Simulation summary

Compound, Symmetry, Method, Mean atomic volume [Å^3/atom]
orthorhombic BiVSe4, Cmcm, PET-OMat-S (machine-learned potential), 32.1